Simulation summary

Q: What does HSE06 on r2SCAN+rVV10 geometries give for polar orthorhombic (Pca21) HfO2 with Sc on 12.5% of the cation sites and Mo on 6.25% of the cation sites (stress-free, one quasi-random Hf26Sc4Mo2O64 cell, uniform polarization reversal with the polar and spacer layers swapping roles) (remark: another path to the same state is lower)?
A: The calculated VBM–CBM gap (at the transition state) is 3.43 eV.

Task: estimate the harmonic transition-state theory on r2SCAN+rVV10//rev-vdW-DF2 result for NiCl2* → NiCl* + Cl* on I-precovered Ni/Si-terminated NiSi(111) (5.2 I/nm²) (surface cell area 1.16 nm²) (remark: the same calculation in rev-vdW-DF2 missed its lab check on clean surfaces' barriers; the barrier may be too high, as the path starts above the reactants' lowest state; the saddle has no imaginary mode on a rigid slab; the layer rearranges into a higher form than its reference, and a lower one may exist; any barrier to entering the layer is left out; the saddle is mainly another motion than the bond's breaking).
Answer: common logarithm of the reaction probability per surface collision from the gas phase at 300 °C, layer blocking not included 0.0

Q: What does r²SCAN give for an O atom (bonded to 1 Ga and 3 Zn; 3.89 Å from the defect) at an O vacancy (charge +2; the missing O was bonded to 2 Ga and 2 Zn; nearest metals Zn at 2.1 Å, Ga at 2.2 Å, Ga at 2.5 Å, Zn at 2.6 Å and Zn at 3.1 Å) in amorphous Ga-Zn-O with Ga:Zn = 1:2 (remark: not checked against measurements; a learned potential made the glass; includes a lasting rearrangement of the glass; without the cell's charged background, about 0.2 eV higher per unit of positive charge; with the core hole its sign may differ)?
A: The initial-state oxygen 1s core-electron binding energy minus its mean value in the film without defects is 0.06 eV and the O 1s binding energy shift in the initial-state approximation, relative to the same atom without the defect is -0.13 eV.

Task: estimate the PBEsol ΔSCF on r2SCAN+rVV10 geometries result for a surface Ru atom (bonded to 9 Ru, and to C of the adsorbate; 1.1 Å below the adsorbate-free surface's top heavy atom) beside intact adsorbed CF on (2×2)-O_hcp/Ru(0001) at θ_O = 0.25 (0.99 nm⁻² coverage) (remark: its lab check passed, but had no case like this; at best metastable, as a reacted form is lower).
Answer: binding energy of the Ru 3d5/2 photoemission line (zero at the Fermi level, calibrated using one measured line) 279.60 eV and Ru 3d5/2 binding energy shift relative to the substrate peak -0.39 eV